We ran DD-PBE0 on Cl on O's site in amorphous InGaZnO4 (cooled at 270 K/ps) (mean over sites, Fermi level at the conduction band minimum, against ½Cl2 and ½O2) (remark: a learned potential made the glass; not checked against measurements) and found that its E$_{form}$, charge state +1 is 2.51 eV.
We ran PBE0-D3(BJ) on gaseous In(iPr)3 and found that its electric dipole moment is 0.42 D, its energy of the highest occupied molecular orbital is -6.06 eV, its calculated ΔE$_{HOMO}$-LUMO is 4.99 eV, its ZPVE is 727.5 kJ mol⁻¹, its S°(298 K) is 549 J/(mol K) and its strongest IR band position (harmonic) is 3000 cm⁻¹.
We ran r2SCAN+rVV10 on a B atom (in B2H6; bonded to 4 H, and to Hf of the surface) of reacted B2H6 (rearranged) on bare m-HfO$_{2}$($\bar{1}$11) surface (adsorbate coverage of 0.76 per nm²) (remark: other products may be lower) and found that its shortest B-H bond distance is 1.19 Å, its maximum B–H bond length is 1.28 Å, its B(adsorbate)-Hf(surface) bond distance is 2.67 Å and its vertical position with respect to the top non-H surface atom prior to adsorption is 1.3 Å.
When the gas-phase reaction Ru(chd)(CO)2 + SiH3OH → RuH(OSiH3)(chd)(CO)2 (second reactant: a molecular model of a lone silanol, in its smallest model; surface modeled: silica; chd: 1,3-cyclohexadiene) is calculated with transition-state theory with Eckart tunneling on r2SCAN-D4//ωB97X-D3(BJ) (remark: not checked against measurements), the log10 of the high-pressure-limit rate constant (cm³ molecule⁻¹ s⁻¹) at 100 °C is -24.7, the log10 of the high-pressure-limit rate constant (cm³ molecule⁻¹ s⁻¹) at 200 °C is -22.8, the log10 of the high-pressure-limit rate constant (cm³ molecule⁻¹ s⁻¹) at 300 °C is -21.5 and the log10 of the high-pressure-limit rate constant (cm³ molecule⁻¹ s⁻¹) at 400 °C is -20.5.
When the gas-phase dissociative ionization e⁻ + Ge(NHMe)(NEtMe) → Ge(NHMe)⁺ + NEtMe + 2 e⁻ is calculated with ωB97M-V//ωB97X-D3(BJ) (remark: not checked against measurements), the 0 K thermochemical threshold energy is 9.58 eV.
When the elementary step CCC* → C2* + C* on Al$_{3}$Sc(111) with mixed Al/Sc termination is calculated with harmonic transition-state theory on r2SCAN+rVV10//rev-vdW-DF2 (remark: the same calculation in rev-vdW-DF2 missed its lab check on barriers), the decadic logarithm of the forward rate coefficient in s⁻¹ at 200 °C is 3.5, the decadic logarithm of the forward rate coefficient in s⁻¹ at 300 °C is 5.2 and the decadic logarithm of the forward rate coefficient in s⁻¹ at 400 °C is 6.4.
When the gas-phase dissociation MoO2(NMe2) → MoO2 + NMe2 is calculated with PBE0-D3(BJ)//ωB97X-D3(BJ) (remark: not checked against measurements), the D_0 is 3.79 eV.
We ran r2SCAN ΔSCF on r2SCAN+rVV10 geometries on a C atom (in C12H33HfN4; bonded to 3 H and N; 1.6 Å above the adsorbate-free surface's top heavy atom; one of 2 alike) of reacted Hf(NEtMe)4 (turned into C12H33HfN4 (with H from the slab, on O)) on α-quartz SiO$_{2}$(0001) with a geminal silanol density of 9.7 nm⁻² (adsorbate coverage of 0.70 per nm²) (remark: not checked against measurements; other products may be lower) and found that its C 1s core-level shift relative to C bonded to 3 H and one N in gas-phase Hf(NEtMe)4 is -0.58 eV, its initial-state C 1s binding energy shift with respect to C bound to 3 H and N in gaseous TEMAH is 0.20 eV and its final-state contribution to the C 1s core-level shift relative to C bonded to 3 H and N in gas-phase Hf(NEtMe)4 is -0.78 eV.
When the reaction CH3C(CH3)(O)N* → CH3C(CH3)O* + N* on Cu(111) is calculated with RPBE//rev-vdW-DF2, the activation energy from the adsorbed reactant is 0.51 eV.
We ran RPA@PBEsol//r2SCAN+rVV10 on EtSH adsorbed on bare α-Al2O3(0001) (associative (non-dissociative) adsorption at 0.73 nm⁻²) and found that its adsorption energy (negative if bound) is -1.19 eV.
When rhombohedral InGaZnO$_{4}$ (R3m) with La substituting for 25% of the Zn (3.1×10²¹ dopants per cm³) (crystalline, separate Ga and Zn layers, periodic dopants (q = 0), undoped r2SCAN cell, w/o SOC) is calculated with HSE06 on r2SCAN geometries (remark: this method missed its lab check), the calculated Δ(E$_{C}$ − E$_{V}$) of the pristine host with the same density n of jellium-compensated electrons is -0.244 eV, the absorption-edge blueshift for the pristine host with as many added electrons and a uniform compensating background is 1.878 eV, the optical effective mass of the undoped host with the same number of electrons added in a jellium background is 0.610 m_0 and the unscreened ω$_{p}$ of the jellium-compensated pristine host at equal electron concentration is 2.63 eV.
When an O vacancy near the interface of amorphous Al$_{2}$O$_{3}$ on bixbyite In$_{2}$O$_{3}$(001) (7.3 Å into the bixbyite In2O3 from interface 1, total charge 0, reaction: the O vacancy + H2 → 2 H on its cations) is calculated with r2SCAN+rVV10 (remark: one path at one site in one model; an end point may not be fully relaxed; may include a change elsewhere in the stack; not checked against measurements), the energy of the transition state with respect to the neutral site plus free H$_{2}$ is 1.68 eV and the FS energy referenced to the separated reactants, neutral site and gas-phase H$_{2}$ is 0.34 eV.